Simulation summary

According to r²SCAN+rVV10, the etch step (*O)3SiF + CHF3(g) → (*O)2SiF2 + *OCHF2 (CHF3 breaking the Si-O back bond) on amorphous SiO2 with 4.1 F per nm² (at the Si that starts bonded to F at 1.56, O at 1.61, O at 1.62 and O at 1.64 Å, whose 1.64 Å bond breaks, 1.45 nm² cell) (remark: not checked against measurements; one patch of a glass that a learned potential made; one site of one small amorphous model; the surface is metastable, as it has a lower form) has an adsorption energy of the pre-reaction complex (negative if exothermic) of -0.40 eV, an energy change on forming the product from the separated reactants of -1.35 eV and a net energy change from non-interacting reactants to product at the preferred site among those tested of -1.42 eV.